Calculated properties

Crystal & Case & Functional & Remark & Mean energy of the lowest majority-spin W d level in the conduction band (above the valence band edge) [eV] & Bottom of the lowest majority-spin W d level in the conduction band (above the valence band edge) [eV] & Top of the lowest majority-spin W d level in the conduction band (above the valence band edge) [eV] & Filling of the lowest majority-spin W d level in the conduction band [%] & Share on W of the lowest majority-spin W d level in the conduction band [%] \\
\hline
R3m phase of InGaZnO4 with tungsten impurities occupying 4% of the zinc lattice sites (4.9×10²⁰ per cm³) & layered crystal, Ga and Zn never sharing a layer, neutral dopant supercell, cell not relaxed after doping (undoped r2SCAN lattice), 3m site, no spin-orbit & DFT (r2SCAN) & not checked against measurements & 2.11 & 2.11 & 2.12 & 100 & 70 \\